With DFT-r2SCAN, we obtain for CuFeO(PO4) (Pnma) a net moment of 0.00 μB per atom. With DFT-r2SCAN, we obtain for Co2Al2Se2S3 (C2) a largest atomic moment of 2.27 μB, a magnetisation of 0.00 T and a lead of parallel spins over the best other order of -84 meV per magnetic atom.